{"compound": "hcp elemental cadmium", "system": "at 4 GPa", "method": "WC", "near-Fermi-level density of states (DOS, window half-width ≈ 0.2 eV) [states/eV per atom]": 0.196, "mean Fermi velocity ⟨vF⟩ [10⁵ m/s]": 14.71, "intraband plasma frequency ωp (isotropic average) [eV]": 8.223, "Drude plasma frequency for light polarized in the basal plane [eV]": 7.724, "unscreened plasma frequency along c [eV]": 9.140, "directionally averaged resistivity–mean free path product [10⁻¹⁶ Ω m²]": 11.64}
{"compound": "Ga₂NAs", "space_group": "P3m1", "system": "+2.4% biaxial strain parallel to (0001)", "method": "DFT (PBEsol)", "total energy per atom referenced to zero strain [meV atom⁻¹]": 10.52, "average in-plane stress (σxx + σyy)/2 (tensile > 0) [GPa]": 4.041}
{"compound": "platinum nickel silicide (PtNiSi₂)", "space_group": "Pmc2₁", "system": "[010] axis strained uniaxially by -2.4%", "method": "DFT (PBE)", "V/N [Å3/atom]": 14}
{"compound": "hafnium zirconium niobium nitride (HfZrNbN₃)", "space_group": "P3m1", "system": "+1.6% biaxial strain parallel to (0001)", "method": "r2SCAN meta-GGA", "V/N [Å3/atom]": 12}
{"compound": "strontium zirconium titanium oxide (Sr₂ZrTiO₆)", "space_group": "Pmna", "system": "constrained to the Sr₂HfZrO₆ lattice", "method": "vdW-DF2", "calculated minimum direct band gap [eV]": 1.736}
{"compound": "vanadium tungsten nitride (VWN₂)", "space_group": "Imm2", "system": "[100] axis strained uniaxially by -1%", "method": "DFT (PBE)", "V/N [Å3/atom]": 9}
{"compound": "Si3As4", "space_group": "P-43m", "system": "on the lattice of Ge3As4", "method": "GW (G₀W₀@PBE)", "calculated band-gap energy [eV]": 0.9}
{"compound": "Zn-Pb-Bi compound ZnPbBi₂", "space_group": "P4/mmm", "method": "PET-OMat-S (machine-learned potential)", "V/N [Å3/atom]": 29}
{"compound": "CuFeC₂O₆", "space_group": "R3̄", "system": "-1.5% biaxial strain parallel to (0001)", "method": "B3LYP", "calculated band-gap energy [eV]": 0.9}
{"compound": "Mg6Se5Te", "space_group": "R3", "method": "PET-OMAD-S (machine-learned potential)", "K0 [GPa]": 42}
{"compound": "Ag-Au-Sn compound AgAu₂Sn", "space_group": "Pmm2", "system": "[010] axis strained uniaxially by +1.2%", "method": "r2SCAN meta-GGA", "a [Å]": 4.871, "unit-cell edge length b [Å]": 5.964, "unit cell dimension c [Å]": 5.241, "volumetric mass density [g/cm3]": 13.53, "mean distance to the closest neighbouring atom [Å]": 2.932, "smallest first-neighbour distance of silver [Å]": 2.931}
{"compound": "B1 scandium(III) nitride", "system": "[110] axis strained uniaxially by -0.8%", "method": "DFT (PBEsol)", "near-Fermi-level density of states (DOS, window half-width ≈ 0.2 eV) [states/eV per atom]": 0.030, "total energy per atom referenced to zero strain [meV atom⁻¹]": 1.021, "uniaxial normal stress (compression negative) [GPa]": -3.281}